DFT results

PBEsol with a finer k-mesh on r2SCAN+rVV10 geometries gives a shorted capacitor of polar (Pca21) Hf0.5Zr0.5O2 (001) between Ta-ended TaC(111) electrodes (8 cation planes thick, ordered alloy, rock-salt TaC strained to fit the film, abrupt single-domain model, polarization counted from cubic fluorite, polarized from bottom to top, with one O moved from the film's outermost layer into the electrode at the bottom interface, one per 79 Å², neutral cell) (remark: the same calculation in r2SCAN+rVV10 missed its lab check) an energy cost of moving the O atom from the film into the electrode of 7.00 eV.